DFT results

- Sr3Sc2O6 (space group I4/mmm): SevenNet-0 (machine-learned potential) formation energy -3.14 eV/atom